Q: What does rigid-ion Morse (force field) give for ordered Ba0.2Sr0.8O (C2/m, monoclinic)?
A: The Hill shear modulus is 38.19 GPa, the VRH Young's modulus is 97.12 GPa, the Poisson's ratio (Hill) is 0.271, the aggregate compressional wave velocity VP is 4.786 km s⁻¹, the vt (polycrystal) is 2.681 km s⁻¹ and the elastic-constant Debye temperature TD is 340.6 K.